BEEF-vdW run on Cd3HgS2Te2 [P3m1], (11-20) surface, 8.7 Å film finished: ionization energy = 5.66 eV
SG4 run on intermetallic SrNi2Ga2, (001) surface slab, thickness ≈ 9 Å, indices referred to the ordered cell, Au substituted for the outermost Ni finished: vacuum work function = 4.06 eV
PBEsol run on BaAgZn2Pb [Imm2] finished: atomic volume = 24.4 Å^3/atom
r²SCAN run on monoclinic Sr2GeO4 [P21/m, no. 11], (110)-oriented surface, 7.9 Å thin film finished: E_surf = 1.01 J/m2